Compound & Case & Functional & Remark & Free energy of reaction (each gas at 1 bar, 25 °C) [eV] & Free energy of reaction (each gas at 1 bar, 400 °C) [eV] & Free energy of reaction (each gas at 1 bar, 900 °C) [eV] \\
\hline
a-Hf$_{2}$Si$_{2}$O$_{5}$N$_{2}$ & reaction Hf-N + H2 → Hf-H + H-N of one molecule with one Hf-N bond, at one 2.01 Å bond picked for a low transition state, with the attacked Hf bonded to 3 O and 2 N, and the leaving N to 4 Hf at angles of 96°, 103° and 151° to the bond & r2SCAN+rVV10 & this method missed its lab check on reaction energies; a learned potential made the glass; other bonds change too; the search is unsure in glasses with a metal; the attacked bond doesn't fully break & 0.28 & 0.78 & 1.47 \\
a-La$_{2}$Si$_{2}$O$_{7}$ & reaction Si-O + CH3OH → Si-OCH3 + H-O of one molecule with one Si-O bond, at one 1.62 Å bond picked for a low transition state, with the attacked Si bonded to 4 O, and the leaving O to 1 Si and 2 La at angles of 85° and 125° to the bond & r2SCAN+rVV10 & this method missed its lab check on reaction energies; a learned potential made the glass; other bonds change too; the search is unsure in glasses with a metal & -0.05 & 0.67 & 1.58 \\
a-Al$_{3}$O$_{3}$N & reaction Al-O + HCl → Al-Cl + H-O of one molecule with one Al-O bond, at one 1.7 Å bond picked for a low product, with the attacked Al bonded to 4 O, and the leaving O to 2 Al at an angle of 166° to the bond & r2SCAN+rVV10 & this method missed its lab check on reaction energies; a learned potential made the glass; other bonds change too; the search is unsure in glasses with a metal; the molecule falls apart with no barrier; the attacked bond doesn't fully break & 0.74 & 1.36 & 2.16 \\
a-Si:H with 10 at.% H (H$_{12}$Si$_{108}$ model) & reaction Si-Si + HCl → Si-Cl + H-Si of one molecule with one Si-Si bond, at one 2.29 Å bond picked as typical, with the attacked Si bonded to 1 H and 3 Si, and the leaving Si to 4 Si at angles of 103°, 113° and 123° to the bond & r2SCAN+rVV10 & this method missed its lab check on reaction energies; a learned potential made the glass; other bonds change too; some cells of the glass have a lower form; the attacked bond doesn't fully break & 1.17 & 1.72 & 2.42 \\